DFT results

- VPtS2Se2, sheet: DFT (PBEsol) average distance from each atom to its closest neighbor 2.410 Å, distance between the outermost atomic planes 3.033 Å, cell length a 3.404 Å, b lattice parameter 6.037 Å, mean bond length between the V site and its 6 nearest neighbours 2.453 Å
- Zn4Hg4S3Te5 (P3m1, No. 156), uniaxial strain ∥ [1-100]: +3.6%, transverse dimensions constant: DFT (PBEsol) average distance from each atom to its closest neighbor 2.573 Å, minimum first-shell coordination distance d_min of Hg 2.535 Å, longest Hg–neighbour distance in the first coordination sphere 2.826 Å
- NiCo3Si8 (I4/mmm, No. 139), uniaxial strain ∥ [110]: +1.5%, transverse dimensions constant: DFT (PBE) average distance from each atom to its closest neighbor 2.327 Å, minimum first-shell coordination distance d_min of Co 2.324 Å, longest Co–neighbour distance in the first coordination sphere 2.336 Å
- Bi2Te2Se (R3m), +1.6% uniaxial strain along [1-100], other dimensions held: PBE+D3(BJ) average distance from each atom to its closest neighbor 3.029 Å, minimum first-shell coordination distance d_min of Bi 2.911 Å, longest Bi–neighbour distance in the first coordination sphere 3.284 Å
- hexagonal FeGe (P6/mmm), +1.2% shear strain between [0001] and [1-100]: DFT (PBEsol) average distance from each atom to its closest neighbor 2.433 Å, minimum first-shell coordination distance d_min of Fe 2.427 Å, longest Fe–neighbour distance in the first coordination sphere 2.455 Å
- AlWN (P4/nmm, No. 129), at the lattice parameters of TaAlN: DFT (PBE) average distance from each atom to its closest neighbor 2.378 Å, mean bond length between the W site and its 5 nearest neighbours 2.192 Å
- beta-GaS (P63/mmc), +1.5% uniaxial strain along [1-100], other dimensions held: PBE+D3(BJ) average distance from each atom to its closest neighbor 2.346 Å, minimum first-shell coordination distance d_min of S 2.346 Å, longest S–neighbour distance in the first coordination sphere 2.354 Å
- SnZrSe4, freestanding sheet, biaxially strained in plane by +1.5%: DFT (PBE) average distance from each atom to its closest neighbor 2.729 Å, distance between the outermost atomic planes 3.154 Å, minimum first-shell coordination distance d_min of Se 2.715 Å, longest Se–neighbour distance in the first coordination sphere 2.827 Å
- NiPt (R-3m), on the lattice of IrPt: DFT (LDA) average distance from each atom to its closest neighbor 2.721 Å, mean bond length between the Ni site and its 12 nearest neighbours 2.731 Å
- In6PNAs2Sb2 (Cm, No. 8), under +2.4% shear between [100] and [010]: DFT (r2SCAN) average distance from each atom to its closest neighbor 2.500 Å, minimum first-shell coordination distance d_min of N 2.197 Å, longest N–neighbour distance in the first coordination sphere 2.397 Å
- Cd2TeSe, freestanding sheet: DFT (PBE) average distance from each atom to its closest neighbor 2.831 Å, distance between the outermost atomic planes 3.490 Å, cell length a 4.044 Å, average distance from the Cd site to its first coordination shell 2.908 Å
- Mn3TeO6 (R-3), -2.25% biaxial strain in the (11-20) plane, other dimensions held: DFT (r2SCAN) (remark: not the ground state) average distance from each atom to its closest neighbor 1.961 Å, minimum first-shell coordination distance d_min of Mn 2.055 Å, longest Mn–neighbour distance in the first coordination sphere 2.320 Å
- Pb2ZrGeO6 (Amm2), on the lattice of Pb2ZrSnO6: DFT (PBEsol) average distance from each atom to its closest neighbor 2.001 Å, mean bond length between the Ge site and its 6 nearest neighbours 2.041 Å
- W2O3Se3 (Cmm2, No. 35), at the lattice parameters of W2O3S3: DFT (PBEsol) average distance from each atom to its closest neighbor 2.014 Å, average distance from the Se site to its first coordination shell 2.394 Å
- Zr2HfBa3O9 (Cmmm, No. 65), at the lattice parameters of Ba3HfTi2O9: DFT (PBE) average distance from each atom to its closest neighbor 2.210 Å, mean bond length between the Zr site and its 6 nearest neighbours 2.049 Å
- TaW2MoP4 (Pmm2), +3% uniaxial strain along [100], other dimensions held: DFT (PBE) average distance from each atom to its closest neighbor 2.489 Å, minimum first-shell coordination distance d_min of W 2.493 Å, longest W–neighbour distance in the first coordination sphere 2.516 Å